interphase-boundary diffusion of Al along coincidence-matched Ru(0001)/N-terminated TiN(111), domain-matched at 16:13 surface unit cells, 13.9° twist, TiN carrying strains of 0.3% and 0.3% by RPBE (remark: the same calculation in r2SCAN missed its lab check; an idealized interface) → energy penalty for substitutional occupancy by Al relative to its most stable state there 0.00 eV, substitutional aluminum–ruthenium vacancy pair energy relative to the most stable aluminum state there 0.65 eV